First-principles data

crystal  case  method  remark  activation barrier (from the adsorbed state) [eV]  transition-state energy (relative to the separated reactants) [eV]  reverse barrier (from the adsorbed products) [eV]  overall barrier (largest rise from any state to a later one, desorption included) [eV]
amorphous SiO2 with 4.1 OH/nm²  reaction O-H* + SiH3(NiPr2) → O-SiH3* + HNiPr2 (first ligand exchange), 1.45 nm² cell  ωB97M-V//r2SCAN+rVV10 with a CCSD(T) cluster correction  r2SCAN+rVV10 missed its lab check on barriers; one patch of a glass that a learned potential made; the reference surface relaxed to a lower form  0.20  -0.89  0.38  0.54